With MACE-MPA-0 (machine-learned potential), we obtain for Y3GaO (space group Pm-3m) a bulk modulus K of 80 GPa.

With MACE-MPA-0 (machine-learned potential), we obtain for double perovskite Ba2ErBiO6 a bulk modulus K of 109 GPa.

With DFT (PBEsol), we obtain for Cd3Be2SeTe4 (space group I-4m2) a bulk modulus K of 50 GPa.

Calculations on Al8N5P3 (space group P3m1) with PET-OMat-S (machine-learned potential) yield a bulk modulus K of 123 GPa.

With HSE06 hybrid DFT, we obtain for Hf2PtSi2 (space group Immm) a bulk modulus K of 185 GPa.

Calculations on Nb2W2CN3 (space group Pmm2) with PET-OMAD-S (machine-learned potential) yield a bulk modulus K of 326 GPa.

Calculations on Nb3CoIr2Al6 (space group Cmmm) with DFT (PBEsol) yield a bulk modulus K of 182 GPa.

With HSE03+SOC, we obtain for SrCaHf2O6 (space group Imm2) a bulk modulus K of 169 GPa.

With PET-OMAD-S (machine-learned potential), we obtain for LuIn6GaN8 (space group P3m1) a bulk modulus K of 135 GPa.

With PET-OMAD-S (machine-learned potential), we obtain for scheelite-type CaMoO4 (space group I41/a) a bulk modulus K of 81 GPa. In experiments on it, the bulk modulus is 81.5 GPa (scheelite, 298 K, isothermal, K' fixed at 4, high-pressure X-ray diffraction).

Calculations on LaPdGa3 (space group I4mm) with MACE-MPA-0 (machine-learned potential) yield a bulk modulus K of 76 GPa.

Calculations on Li2HgSiSe3Te (space group Cm) with DFT (PBEsol) yield a bulk modulus K of 35 GPa.

With DFT (PBEsol), we obtain for BaHfBi2O8 (space group C2/m) a bulk modulus K of 61 GPa.

With SevenNet-0 (machine-learned potential), we obtain for WTiNb2C4 (space group Pmm2) a bulk modulus K of 290 GPa.

Calculations on CdGe2ZnO4 (space group Pm) with MACE-MPA-0 (machine-learned potential) (remark: doubtful: the cell is unstable against strain in DFT) yield a bulk modulus K of 37 GPa.

With DFT (PBEsol), we obtain for CuPb2P3 (space group Imm2) a bulk modulus K of 64 GPa.

Calculations on Ga4BP5 (space group I-4m2) with GFN1-xTB (tight binding) yield a bulk modulus K of 81 GPa.

Calculations on Ga5AlN2P4 (space group P3m1) with PET-OMat-S (machine-learned potential) yield a bulk modulus K of 88 GPa.

Calculations on CuAl4InO8 (space group R3m) with SevenNet-0 (machine-learned potential) yield a bulk modulus K of 183 GPa.

Calculations on KRb2P (space group Fm-3m) with PET-OMat-S+D3(BJ) (machine-learned potential) yield a bulk modulus K of 15 GPa.

Calculations on W3Ta8Mo (space group Immm) with EAM (force field) yield a bulk modulus K of 222 GPa.

With PET-OMAD-S (machine-learned potential), we obtain for HgCu4 (space group I4/m) a bulk modulus K of 138 GPa.

Calculations on Gd3C (space group Immm) with DFT (PBEsol) yield a bulk modulus K of 50 GPa.

Calculations on SrCa2MgO4 (space group Cmmm) with rigid-ion Morse (force field) yield a bulk modulus K of 113 GPa.

Calculations on BaNiGe (space group P4/nmm) with DFT (PBEsol) yield a bulk modulus K of 22 GPa.

With HSE06 hybrid DFT, we obtain for Hf2MoFe (space group Fm-3m) a bulk modulus K of 165 GPa.

With PET-MAD-S 1.6 (machine-learned potential), we obtain for Nb6WAl (space group Pm-3) a bulk modulus K of 147 GPa.

Calculations on Ba2Ca8ZnCd (space group I4/mmm) with MACE-MPA-0 (machine-learned potential) yield a bulk modulus K of 17 GPa.

With DFT (PBEsol), we obtain for CsLiMnTe2 (space group I-4m2) (remark: not the ground state) a bulk modulus K of 21 GPa.

Calculations on CaScCuTe3 (space group P21/m) with PET-OMat-S (machine-learned potential) yield a bulk modulus K of 37 GPa.

Calculations on CuO (space group P42/mmc) with PET-OMAD-S (machine-learned potential) yield a bulk modulus K of 150 GPa.

Calculations on Sc2O2Se (space group P-3m1) with r2SCAN meta-GGA yield a bulk modulus K of 137 GPa.